Calculated properties

Task: estimate the HSE06 on r2SCAN geometries result for a Ga atom (bonded to 5 O; 2.37 Å from the defect) at interstitial H (charge +1; as a hydroxyl; nearest metals Ga at 2.4 Å, In at 2.6 Å, Ga at 2.7 Å, In at 2.7 Å and Ga at 2.8 Å) in In-Ga-O in the amorphous phase (In:Ga at. ratio 2:1) (remark: such values missed their lab check; a learned potential made the glass).
Answer: ⁷¹Ga quadrupole coupling C_Q (eQV_zz/h) -30.0 MHz

Q: What does HSE06 on r2SCAN geometries give for a Ga atom (bonded to 4 O; 3.70 Å from the defect) at an O vacancy holding two H (charge +2; as one H on metal and a hydroxyl; the missing O was bonded to 3 Ga; nearest metals Ga at 1.9 Å, Ga at 2.0 Å, Ga at 2.4 Å, In at 3.3 Å and Ga at 3.3 Å) in In-Ga-O in the amorphous phase (In:Ga at. ratio 1:1) (remark: such values missed their lab check; a learned potential made the glass)?
A: The ⁷¹Ga quadrupole coupling C_Q (eQV_zz/h) is 19.6 MHz.

Q: What does HSE06 on r2SCAN geometries give for a Ga atom (bonded to 4 O at 1.80 to 1.89 Å) (the 2nd highest in coupling of 3 such) in a-In–Ga–Zn–O with cation ratio In:Ga:Zn = 2:1:2 (quenched sample no. 6, free of defects) (remark: such values missed their lab check; a learned potential made the glass; the sign means little, as η is near 1)?
A: The ⁷¹Ga quadrupole coupling C_Q (eQV_zz/h) is 16.2 MHz.

Q: What does LAK on r2SCAN geometries give for a Ga atom (bonded to 4 O; 3.21 Å from the defect) at an O vacancy holding one H (charge +1; as H on metal; the missing O was bonded to 2 In and 1 Ga; nearest metals In at 1.9 Å, In at 2.1 Å, Ga at 2.8 Å, Zn at 3.3 Å and Ga at 3.4 Å) in a-In–Ga–Zn–O with cation ratio In:Ga:Zn = 1:3:2 (remark: such values missed their lab check; a learned potential made the glass)?
A: The ⁷¹Ga quadrupole coupling C_Q (eQV_zz/h) is 12.1 MHz.

Task: estimate the r2SCAN result for a Ga atom (bonded to 5 O; 3.10 Å from the defect) at interstitial H (charge -1; as H on metal; nearest metals Ga at 1.5 Å, Ga at 2.4 Å, Ga at 3.1 Å, Ga at 3.2 Å and Ga at 3.3 Å) in am-Ga2O3 (remark: such values missed their lab check; a learned potential made the glass; usually not the lowest form at this charge).
Answer: ⁷¹Ga quadrupole coupling C_Q (eQV_zz/h) 11.5 MHz and electric field gradient asymmetry parameter 0.61

Q: What does r2SCAN give for a Ga atom (bonded to 4 O; to 5 O without the defect; 2.57 Å from the defect) at an O vacancy (charge 0; the missing O was bonded to 1 In and 2 Ga; nearest metals In at 1.7 Å, Ga at 1.8 Å, Ga at 2.6 Å, Ga at 3.1 Å and In at 3.8 Å) in a-In–Ga–Zn–O with cation ratio In:Ga:Zn = 3:2:1 (remark: such values missed their lab check; a learned potential made the glass)?
A: The ⁷¹Ga quadrupole coupling C_Q (eQV_zz/h) is 28.8 MHz and the electric field gradient asymmetry parameter is 0.25.

Q: What does HSE06 on r2SCAN geometries give for a Ga atom (with a share of the trapped electrons; neighbours O at 1.96, 2.05, 2.05 and 2.16 Å; nearest metal Ga at 2.88 Å; 1.78 Å from the defect) at an O vacancy (charge 0; the missing O was bonded to 1 In and 2 Ga; nearest metals Ga at 1.8 Å, In at 1.8 Å, Ga at 2.6 Å, Ga at 3.3 Å and Ga at 3.3 Å) in amorphous In-Ga-Zn oxide (In:Ga:Zn = 1:4:1) (remark: such values missed their lab check; a learned potential made the glass)?
A: The ⁷¹Ga quadrupole coupling C_Q (eQV_zz/h) is -6.3 MHz and the electric field gradient asymmetry parameter is 0.83.

Q: What does r2SCAN give for a Ga atom (bonded to 4 O at 1.83 to 1.88 Å) in amorphous Ga-Zn oxide (Ga:Zn = 1:5) (defect-free, quenched sample 5) (remark: such values missed their lab check; a learned potential made the glass; the sign means little, as η is near 1)?
A: The ⁷¹Ga quadrupole coupling C_Q (eQV_zz/h) is -8.1 MHz and the electric field gradient asymmetry parameter is 0.97.

Q: What does r2SCAN give for a Ga atom (neighbours O at 1.85, 1.86, 1.90 and 1.92 Å; nearest metal Ga at 2.87 Å; 1.82 Å from the defect) at an O vacancy (charge +2; the missing O was bonded to 2 Ga and 1 Zn; nearest metals Ga at 1.8 Å, Zn at 2.3 Å, Ga at 2.4 Å, Ga at 3.1 Å and Ga at 3.1 Å) in Ga-Zn-O in the amorphous phase (Ga:Zn at. ratio 2:1) (remark: such values missed their lab check; a learned potential made the glass)?
A: The ⁷¹Ga quadrupole coupling C_Q (eQV_zz/h) is 33.6 MHz and the electric field gradient asymmetry parameter is 0.13.

Q: What does HSE06 on r2SCAN geometries give for a Ga atom (bonded to 4 O; 3.04 Å from the defect) at an O vacancy with one H 2.3 Å away (charge -1; as H on metal; the missing O was bonded to 1 In and 2 Ga; the metals nearest to the vacant site are Ga at 1.7 Å, In at 1.7 Å, Ga at 2.2 Å, Zn at 3.2 Å and In at 3.2 Å) in amorphous In-Ga-Zn oxide (In:Ga:Zn = 2:1:1) (remark: such values missed their lab check; a learned potential made the glass; it may ionize in a larger cell; metals trap two of the electrons, and in HSE06 such forms are almost never as stable as charge +1)?
A: The ⁷¹Ga quadrupole coupling C_Q (eQV_zz/h) is 22.8 MHz.

Q: What does r2SCAN give for a Ga atom (neighbours O at 1.88, 1.90, 1.94, 1.95 and 1.96 Å; nearest metal Ga at 2.91 Å; 2.62 Å from the defect) at interstitial H (charge +1; as a hydroxyl; nearest metals Ga at 2.3 Å, Ga at 2.5 Å, Ga at 2.6 Å, Ga at 2.7 Å and Ga at 2.9 Å) in In-Ga-O in the amorphous phase (In:Ga at. ratio 1:5) (remark: such values missed their lab check; a learned potential made the glass)?
A: The ⁷¹Ga quadrupole coupling C_Q (eQV_zz/h) is 20.3 MHz and the electric field gradient asymmetry parameter is 0.35.

Q: What does HSE06 on r2SCAN geometries give for a Ga atom (bonded to 4 O at 1.80 to 1.91 Å) (the lower in coupling of 2 such) in a-In–Ga–Zn–O with cation ratio In:Ga:Zn = 2:3:1 (quenched sample no. 4, free of defects) (remark: such values missed their lab check; a learned potential made the glass)?
A: The ⁷¹Ga quadrupole coupling C_Q (eQV_zz/h) is -17.4 MHz.

Task: estimate the r2SCAN result for a Ga atom (bonded to 4 O at 1.83 to 1.89 Å) (the 3rd highest in coupling of 3 such) in a-In–Ga–Zn–O with cation ratio In:Ga:Zn = 1:3:6 (quenched sample no. 5, free of defects) (remark: such values missed their lab check; a learned potential made the glass; the sign means little, as η is near 1).
Answer: ⁷¹Ga quadrupole coupling C_Q (eQV_zz/h) -15.9 MHz and electric field gradient asymmetry parameter 0.91

Q: What does HSE06 on r2SCAN geometries give for a Ga atom (bonded to 4 O at 1.84 to 1.99 Å) in In-Ga-O in the amorphous phase (In:Ga at. ratio 1:2) (quenched sample no. 7, free of defects) (remark: such values missed their lab check; a learned potential made the glass)?
A: The ⁷¹Ga quadrupole coupling C_Q (eQV_zz/h) is 26.5 MHz.

Task: estimate the LAK on r2SCAN geometries result for a Ga atom (with a share of the trapped electrons; neighbours O at 1.86, 1.87 and 1.89 Å; nearest metal Ga at 2.62 Å; 1.69 Å from the defect) at an O vacancy (charge 0; the missing O was bonded to 3 Ga and 1 Zn; nearest metals Ga at 1.6 Å, Ga at 1.7 Å, Ga at 2.1 Å, Zn at 2.4 Å and Ga at 3.1 Å) in amorphous Ga-Zn oxide (Ga:Zn = 1:2) (remark: such values missed their lab check; a learned potential made the glass).
Answer: ⁷¹Ga quadrupole coupling C_Q (eQV_zz/h) 9.5 MHz and electric field gradient asymmetry parameter 0.67

Q: What does r2SCAN give for a Ga atom (bonded to 5 O at 1.85 to 1.99 Å) in Ga-Zn-O in the amorphous phase (Ga:Zn at. ratio 1:1) (quenched sample no. 3, free of defects) (remark: such values missed their lab check; a learned potential made the glass)?
A: The ⁷¹Ga quadrupole coupling C_Q (eQV_zz/h) is -8.2 MHz and the electric field gradient asymmetry parameter is 0.65.

Q: What does HSE06 on r2SCAN geometries give for a Ga atom (bonded to 4 O; to 5 O without the defect; 2.41 Å from the defect) at an O vacancy (charge +2; the missing O was bonded to 1 In, 1 Ga and 2 Zn; nearest metals Zn at 2.1 Å, Zn at 2.3 Å, In at 2.4 Å, Ga at 2.4 Å and Zn at 3.3 Å) in a-In–Ga–Zn–O with cation ratio In:Ga:Zn = 2:1:3 (remark: such values missed their lab check; a learned potential made the glass)?
A: The ⁷¹Ga quadrupole coupling C_Q (eQV_zz/h) is -15.0 MHz.

Task: estimate the r2SCAN result for a Ga atom (bonded to 4 O; 2.63 Å from the defect) at interstitial H (charge +1; as a hydroxyl; nearest metals Ga at 2.6 Å, In at 2.7 Å, In at 2.8 Å, In at 2.9 Å and Zn at 3.3 Å) in a-In–Ga–Zn–O with cation ratio In:Ga:Zn = 5:1:6 (remark: such values missed their lab check; a learned potential made the glass).
Answer: ⁷¹Ga quadrupole coupling C_Q (eQV_zz/h) 15.7 MHz and electric field gradient asymmetry parameter 0.47

Q: What does LAK on r2SCAN geometries give for a Ga atom (bonded to 4 O; 3.57 Å from the defect) at an O vacancy (charge 0; the missing O was bonded to 2 Ga and 1 Zn; nearest metals Ga at 1.5 Å, Ga at 1.7 Å, Zn at 2.0 Å, Zn at 3.5 Å and Ga at 3.6 Å) in a-In–Ga–Zn–O with cation ratio In:Ga:Zn = 1:1:2 (remark: such values missed their lab check; a learned potential made the glass)?
A: The ⁷¹Ga quadrupole coupling C_Q (eQV_zz/h) is 13.1 MHz.

Task: estimate the r2SCAN result for a Ga atom (bonded to 4 O at 1.82 to 1.91 Å) in Ga-Zn-O in the amorphous phase (Ga:Zn at. ratio 5:1) (quenched sample no. 4, free of defects) (remark: such values missed their lab check; a learned potential made the glass).
Answer: ⁷¹Ga quadrupole coupling C_Q (eQV_zz/h) 15.8 MHz and electric field gradient asymmetry parameter 0.79

Task: estimate the HSE06 on r2SCAN geometries result for a Ga atom (bonded to 6 O; 3.78 Å from the defect) at interstitial H (charge -1; as H on metal; nearest metals Zn at 1.6 Å, Zn at 1.8 Å, Zn at 2.9 Å, In at 3.3 Å and Ga at 3.5 Å) in a-In–Ga–Zn–O with cation ratio In:Ga:Zn = 1:2:1 (remark: such values missed their lab check; a learned potential made the glass; usually not the lowest form at this charge; includes a lasting rearrangement of the glass).
Answer: ⁷¹Ga quadrupole coupling C_Q (eQV_zz/h) -9.2 MHz